compound, symmetry, case, method, remark, result
orthorhombic Ca₂CdZnSe₄, #25, -, PET-MAD-S 1.6+D3(BJ) (machine-learned potential), -, B_0 45 GPa
cubic Fe₂NiGa, #216, -, DFT-LDA, -, formation energy from the elements -0.18 eV atom⁻¹
tetragonal Fe₂KSe₂, #139, -, r2SCAN meta-GGA, doubtful: it includes the strain energy of another functional's geometry, formation energy from the elements -0.63 eV atom⁻¹
Co4Al3Si, P4/mmm, -, DFT (PBEsol), -, formation energy from the elements -0.64 eV atom⁻¹
tetragonal Ga₂SnBi₂, #139, -, MS-PBEl, doubtful: it includes the strain energy of another functional's geometry, formation energy from the elements 0.09 eV atom⁻¹
orthorhombic Ti₂TaNb, #25, 1 + 1 superlattice, r2SCAN meta-GGA, -, formation energy from the elements 0.06 eV atom⁻¹
SrCo2Ga2, Fddd, -, MACE-MPA-0 (machine-learned potential), -, formation energy from the elements -0.21 eV atom⁻¹
tetragonal CoIn₂, #123, -, WC, -, density of states N(E) averaged over approximately E_F ± 0.4 eV 0.680 states/eV per atom